Task: estimate the PBEsol on HSE06 geometries result for Si on Al's site next to Zr on Al's site in wurtzite AlN (P63mc) (charge +1, spin 1/2, about C1 symmetry, nucleus: Al with 4 N at 1.86 to 1.95 Å, 3.27 Å from the atom with the most spin) (remark: the isotropic part lacks core polarization).
Answer: ²⁷Al isotropic hyperfine coupling constant 15.3 MHz and b(²⁷Al) = (A∥ − A_iso)/2 1.50 MHz